We ran RPBE ΔSCF on r2SCAN+rVV10 geometries on a surface Ir atom (bonded to 9 Ir, and to S of the adsorbate; 1.1 Å below the adsorbate-free surface's top heavy atom) beside reacted SOCl2 (split into ClOS (on Ir and O) and Cl (on Ir)) on Ir(111), with a quarter layer of O in fcc hollows (2×2) (coverage 0.98 per nm²) (remark: other products may be lower) and found that its core-level Ir 4f7/2 binding energy (from the Fermi level, calibrated to one measured line) is 60.65 eV and its core-level Ir 4f7/2 binding-energy shift (relative to the substrate's own line) is -0.16 eV.